First-principles data

V3MoRu (C2/m, monoclinic) by DFT (r2SCAN) -> elastic shear modulus 110 GPa, Young's modulus 288 GPa, Poisson ratio 0.30, ρ 8.51 g cm⁻³, bulk modulus B 246 GPa, elastic anisotropy index Aᵁ 0.34
CdAlSbSe (R3m, rhombohedral) by r2SCAN+rVV10 -> elastic shear modulus 23.4 GPa, Young's modulus 61.4 GPa, Poisson ratio 0.31, ρ 4.93 g cm⁻³, bulk modulus B 54.8 GPa, elastic anisotropy index Aᵁ 0.78